Simulation summary

Q: What does DFT (PBEsol) give for Al₅CuRh₄ in P4/mmm ((001) biaxial strain, ε = -2.4%)?
A: The energy relative to the unstrained structure is 15.85 meV atom⁻¹ and the average in-plane stress (tensile positive) is -7.781 GPa.

Q: What does HSE06 hybrid DFT give for HfSnS2Se2 in C2/m (remark: doubtful)?
A: The computed electronic band gap is 0.30 eV.

Q: What does DFT (PBEsol) give for Co₇Mo in P6̄m2?
A: The total magnetic moment per atom is 0.85 μB/atom.

Q: What does r2SCAN meta-GGA give for Al₅Ag₆Ti in Cmmm?
A: The DOS near E_F (about ±0.4 eV) is 0.409 states/eV per atom.